Calculated properties

Formula & System & Method & min. d(Zr–Cu), adsorbate Zr to surface Cu [Å] \\
\hline
ZrI4 adsorbed on bare Cu(111) & coverage 1.14 per nm², intact & rev-vdW-DF2 & 2.43 \\